First-principles data

| formula | symmetry | method | result |
|---|---|---|---|
| tetragonal ZrNiPt2 | P4/mmm, no. 123 | DFT (r2SCAN) | average Bader volume of Zr 11.6 Å³; average Bader volume of Ni 12.0 Å³; average Bader volume of Pt 18.6 Å³ |
| monoclinic HgIn3F3 | P2_1/m, no. 11 | r2SCAN+rVV10 | absorptive part of the interband relative permittivity at 0.5 eV 35; absorptive part of the interband relative permittivity at 0.75 eV 13; absorptive part of the interband relative permittivity at 1 eV 8.6; absorptive part of the interband relative permittivity at 1.25 eV 6.6; absorptive part of the interband relative permittivity at 1.5 eV 5.9; absorptive part of the interband relative permittivity at 2 eV 8.6 |
| orthorhombic La4IrSn8 | Pmm2, no. 25 | DFT (r2SCAN) | distance between the nearest iridium and tin atoms 2.59 Å; first-neighbor distance r(Sn–Sn) 2.91 Å; distance between the nearest lanthanum and tin atoms 3.30 Å |
| orthorhombic La2RhGa3 | Fmmm, no. 69 | DFT (r2SCAN) | La 5d orbital occupancy per atom 2.0; occupied La 5d band center relative to the Fermi level -2.07 eV; La 4f orbital occupancy per atom 0.2; occupied La 4f band center relative to the Fermi level -1.34 eV; Rh 4d orbital occupancy per atom 8.4; occupied Rh 4d band center relative to the Fermi level -2.17 eV |